bare Cu(111), reaction Ru(tmm)(CO)3 → Ru(CO)3* + tmm* (Ru(tmm)(CO)3 = tricarbonyl(trimethylenemethane)ruthenium) at a full inhibitor layer of butyltrihydroxysilane (bound by Si(nBu)(OH)3 → SiC4H11O3* + ½ H2; 5.4 per nm²), 1.48 nm² cell, gas at 10 Pa by transition-state theory on rev-vdW-DF2//r2SCAN+rVV10 (remark: not checked against measurements; a surface atom is drawn up, over an unknown barrier; from a constrained structure, not a true saddle; its electronic state is in doubt; the final products' energy is unknown; the reference layer relaxed to a lower form; with estimated vibrations) => common logarithm of the net per-site reaction rate in s⁻¹ at 150 °C, competition from other reactions ignored -46.2, common logarithm of the net per-site reaction rate in s⁻¹ at 250 °C, competition from other reactions ignored -37.4, common logarithm of the net per-site reaction rate in s⁻¹ at 350 °C, competition from other reactions ignored -31.5
wurtzite-structure (B4) CoO(0001) with 5.7 bridging OH per nm², standing in for the native oxide of cobalt, reaction O-H* + MoO2Cl2 → O-MoO2Cl* + HCl at a full inhibitor layer of butanethiol (bound by BuSH + OH* → C4H9S* + H2O; 5.7 per nm²), less one molecule per cell,, 1.40 nm² supercell, gas pressure 10 Pa by transition-state theory on r2SCAN+rVV10 (remark: not checked against measurements; from a constrained structure, not a true saddle; its electronic state is in doubt; the top may be a constrained point on the way into the layer; with estimated vibrations) => common logarithm of the net per-site reaction rate in s⁻¹ at 250 °C, competition from other reactions ignored 1.7, common logarithm of the net per-site reaction rate in s⁻¹ at 400 °C, competition from other reactions ignored 1.2, common logarithm of the net per-site reaction rate in s⁻¹ at 550 °C, competition from other reactions ignored 0.9
amorphous HfO<sub>2</sub> with 6.7 OH/nm², reaction GaCl3 → GaCl2* + Cl* at a full inhibitor layer of aniline (bound by aniline + OH* → C6H6N* + H2O; 4.2 per nm²), less one molecule per cell,, 1.19 nm² supercell, gas pressure 10 Pa by transition-state theory on ωB97M-V//r2SCAN+rVV10 (remark: not checked against measurements; in the adsorbed product the ligand only bridges to the surface; one patch of a glass that a learned potential made; the product can fall back, so it assumes a further step that takes 1 s; with estimated vibrations) => common logarithm of the net per-site reaction rate in s⁻¹ at 150 °C, competition from other reactions ignored -3.6, common logarithm of the net per-site reaction rate in s⁻¹ at 250 °C, competition from other reactions ignored -5.2, common logarithm of the net per-site reaction rate in s⁻¹ at 350 °C, competition from other reactions ignored -6.5
TiN(111) with θ(O) = 1 at the next N sites and θ(H) = 1/3 on top of the O, reaction Ru(PhEt)(Et-chd) → Ru(PhEt)* + Et-chd (with further changes of bonds; Ru(PhEt)(Et-chd) = (1-ethyl-1,4-cyclohexadiene)(ethylbenzene)ruthenium), 0.93 nm² supercell, gas pressure 10 Pa by transition-state theory on rev-vdW-DF2//r2SCAN+rVV10 (remark: this method missed its lab check on sticking probabilities; crowded by its periodic images; from a constrained structure, not a true saddle; other bonds change too; with estimated vibrations) => common logarithm of the net per-site reaction rate in s⁻¹ at 150 °C, competition from other reactions ignored -7.1, common logarithm of the net per-site reaction rate in s⁻¹ at 250 °C, competition from other reactions ignored -6.6, common logarithm of the net per-site reaction rate in s⁻¹ at 350 °C, competition from other reactions ignored -6.2, common logarithm of the net per-site reaction rate in s⁻¹ at 450 °C, competition from other reactions ignored -5.8
clean (111) facet of Rh, reaction SiMe3(NMe2) → C5H14NSi* + H* (by C-H scission; SiMe3(NMe2) = (dimethylamino)trimethylsilane), 0.99 nm² supercell, gas pressure 10 Pa by transition-state theory on optB88-vdW//r2SCAN+rVV10 (remark: r2SCAN+rVV10 missed its lab check on sticking probabilities; assumes that the H is carried off; its electronic state is in doubt; r2SCAN+rVV10's magnetism here may be an artefact; with estimated vibrations) => common logarithm of the net per-site reaction rate in s⁻¹ at 150 °C, competition from other reactions ignored 4.4, common logarithm of the net per-site reaction rate in s⁻¹ at 250 °C, competition from other reactions ignored 4.3, common logarithm of the net per-site reaction rate in s⁻¹ at 350 °C, competition from other reactions ignored 4.1, common logarithm of the net per-site reaction rate in s⁻¹ at 450 °C, competition from other reactions ignored 3.5
NH<sub>2</sub>-terminated α-cristobalite SiO<sub>2</sub>(101) (4.9 NH<sub>2</sub>/nm²), reaction N-H* + Hf(NEtMe)4 → N-Hf(NEtMe)3* + HNEtMe (Hf(NEtMe)4 = tetrakis(ethylmethylamido)hafnium), 1.63 nm² supercell, gas pressure 10 Pa by transition-state theory on HSE06-D3(BJ)//r2SCAN+rVV10 (remark: r2SCAN+rVV10 missed its lab check on sticking probabilities; the slab has a lower form; the surface is metastable, as it has a lower form) => common logarithm of the net per-site reaction rate in s⁻¹ at 150 °C, competition from other reactions ignored 0.9, common logarithm of the net per-site reaction rate in s⁻¹ at 250 °C, competition from other reactions ignored -0.3, common logarithm of the net per-site reaction rate in s⁻¹ at 350 °C, competition from other reactions ignored -1.1, common logarithm of the net per-site reaction rate in s⁻¹ at 450 °C, competition from other reactions ignored -1.7
bare Co(0001), reaction [C4H7O]* + MoCl5 → Cl* + [C4H7O]MoCl4* at a full inhibitor layer of butanal (bound by butanal → C4H7O* + ½ H2; 6.1 per nm²), 1.47 nm² cell, gas at 10 Pa by transition-state theory on optB88-vdW//r2SCAN+rVV10 (remark: not checked against measurements; a structure isn't fully relaxed; an upper limit; from a constrained structure, not a true saddle; the adsorbed precursor is ionized, so this holds only at about one per cell; the final products' energy is unknown; the top may be a constrained point on the way into the layer; the true top may be higher; with estimated vibrations) => common logarithm of the net per-site reaction rate in s⁻¹ at 250 °C, competition from other reactions ignored -27.4, common logarithm of the net per-site reaction rate in s⁻¹ at 400 °C, competition from other reactions ignored -21.5, common logarithm of the net per-site reaction rate in s⁻¹ at 550 °C, competition from other reactions ignored -17.7
amorphous MoO3 with 4.1 OH per nm² (a model of molybdenum's native oxide), reaction Ru(EtCp)2 → C14H17Ru* + H* (by C-H scission; Ru(EtCp)2 = bis(ethylcyclopentadienyl)ruthenium) at a full inhibitor layer of butylphosphonic acid (bound by BuPO3H2 + OH* → PC4H10O3* + H2O; 3.4 per nm²), 1.46 nm² cell, gas at 10 Pa by transition-state theory on r2SCAN+rVV10 (remark: not checked against measurements; a structure isn't fully relaxed; from a constrained structure, not a true saddle; one patch of a glass that a learned potential made; the product can fall back, so it assumes a further step that takes 1 s; with estimated vibrations) => common logarithm of the net per-site reaction rate in s⁻¹ at 150 °C, competition from other reactions ignored -21.1, common logarithm of the net per-site reaction rate in s⁻¹ at 250 °C, competition from other reactions ignored -17.3
amorphous WO3 with 4.1 OH per nm² (a model of tungsten's native oxide), reaction Mo(cht)(CO)3 → C10H7MoO3* + H* (by C-H scission; Mo(cht)(CO)3 = tricarbonyl(cycloheptatriene)molybdenum), 1.46 nm² cell, gas at 10 Pa by transition-state theory on optB88-vdW//r2SCAN+rVV10 (remark: r2SCAN+rVV10 missed its lab check on sticking probabilities; a higher saddle may lie on the way; an unconfirmed saddle; an upper limit; one patch of a glass that a learned potential made; other bonds change too; the product can fall back, so it assumes a further step that takes 1 s; with estimated vibrations) => common logarithm of the net per-site reaction rate in s⁻¹ at 150 °C, competition from other reactions ignored -19.1, common logarithm of the net per-site reaction rate in s⁻¹ at 250 °C, competition from other reactions ignored -18.5, common logarithm of the net per-site reaction rate in s⁻¹ at 350 °C, competition from other reactions ignored -18.0, common logarithm of the net per-site reaction rate in s⁻¹ at 450 °C, competition from other reactions ignored -17.6
a-Si<sub>3</sub>N<sub>4</sub> with 4.3 NH<sub>2</sub>/nm² and 4.3 NH/nm², reaction [C9H21NO3Si]H* + HfCl4 → [C9H21NO3Si]HfCl3* + HCl at a full inhibitor layer of (3-aminopropyl)triethoxysilane (bound by APTES → SiC9H22NO3* + H*; 1.7 per nm²), less one molecule per cell,, 1.16 nm² supercell, gas pressure 10 Pa by transition-state theory on rev-vdW-DF2//r2SCAN+rVV10 (remark: not checked against measurements; its edge-sharing tetrahedra may be unusually reactive; no saddle was found; one patch of a glass that a learned potential made; the products lie above the transition state; the slab has a lower form; with estimated vibrations) => common logarithm of the net per-site reaction rate in s⁻¹ at 150 °C, competition from other reactions ignored -7.1, common logarithm of the net per-site reaction rate in s⁻¹ at 250 °C, competition from other reactions ignored -2.5, common logarithm of the net per-site reaction rate in s⁻¹ at 350 °C, competition from other reactions ignored 0.5
amorphous Si2N2O with 1.7 NH2, 3.4 OH and 3.4 NH per nm², reaction O-H* + Hf(NMe2)4 → O-Hf(NMe2)3* + HNMe2 (Hf(NMe2)4 = tetrakis(dimethylamido)hafnium) at a full inhibitor layer of (dimethylamino)trimethylsilane (bound by SiMe3(NMe2) + H* → SiC3H9* + C2H7N; 2.5 per nm²), less one molecule per cell,, 1.18 nm² cell, gas at 10 Pa by transition-state theory on rev-vdW-DF2//r2SCAN+rVV10 (remark: not checked against measurements; its edge-sharing tetrahedra may be unusually reactive; one patch of a glass that a learned potential made; the slab has a lower form; with estimated vibrations) => common logarithm of the net per-site reaction rate in s⁻¹ at 150 °C, competition from other reactions ignored -7.3, common logarithm of the net per-site reaction rate in s⁻¹ at 250 °C, competition from other reactions ignored -7.2, common logarithm of the net per-site reaction rate in s⁻¹ at 350 °C, competition from other reactions ignored -7.1
clean (0001) facet of Ru, reaction [C6H6N]* + Hf(MeCp)2Me2 → Me* + [C6H6N]Hf(MeCp)2Me* (Hf(MeCp)2Me2 = dimethylbis(methylcyclopentadienyl)hafnium) at a full inhibitor layer of aniline (bound by aniline → C6H6N* + ½ H2; 1.9 per nm²), 1.57 nm² supercell, gas pressure 10 Pa by transition-state theory on r2SCAN+rVV10 (remark: not checked against measurements; an unconfirmed saddle; the product can fall back, so it assumes a further step that takes 1 s; with estimated vibrations) => common logarithm of the net per-site reaction rate in s⁻¹ at 150 °C, competition from other reactions ignored 4.1, common logarithm of the net per-site reaction rate in s⁻¹ at 250 °C, competition from other reactions ignored 1.6, common logarithm of the net per-site reaction rate in s⁻¹ at 350 °C, competition from other reactions ignored -1.0